We ran r2SCAN+rVV10 on tetragonal BaRh2Ga2 (space group I4/mmm) and found that its magnetic moment is 0.00 Bohr magnetons per atom.